First-principles data

| Crystal | Space group | Case | Functional | Lowest optical phonon at the zone centre (negative if imaginary) [cm⁻¹] |
|---|---|---|---|---|
| trigonal V₄Ta₂C₃N₃ | P3m1, #156 | - | MACE-MPA-0 (machine-learned potential) | 49.57 |
| orthorhombic Ga₂IrSc | Cmcm, #63 | at 1.5 GPa | PBEsol | 63.61 |